Simulation summary

* CuAu₄Pd₃ in C2/m, monoclinic, (010) face, 8.0 Å film: EAM (force field) E_surf 1.32 J m-2
* ZnZr₃O in Cmcm, orthorhombic, (110) face, 12.9 Å film: BEEF-vdW (remark: doubtful: it includes the strain energy of another functional's geometry) E_surf 1.80 J m-2
* TaTiB₃ in Cmcm, orthorhombic, (001) face, 6.1 Å film: HSE03 (remark: doubtful: it includes the strain energy of another functional's geometry) E_surf 4.01 J m-2
* AgRhTi₄ in P4/mmm, tetragonal, (110) face, 4.2 Å film: HISS (remark: doubtful: it includes the strain energy of another functional's geometry) E_surf 2.22 J m-2
* Ru₃Sc₃Ge₂Si in P6̄2m, hexagonal, (101̄0) face, 6.0 Å film: GGA-PBEsol E_surf 2.17 J m-2
* LiCsI₂ in P4/nmm, tetragonal, (100) face, 11.0 Å film: MACE-MPA-0 (machine-learned potential) E_surf 0.12 J m-2
* hexagonal YH₃O₃ in P6₃/m, hexagonal, (101̄0) face, 10.8 Å film: HSE E_surf 0.23 J m-2
* Al₄PtSi in R3̄m, rhombohedral, (101̄0) face, 6.1 Å film: N12 (remark: doubtful: it includes the strain energy of another functional's geometry) E_surf 1.42 J m-2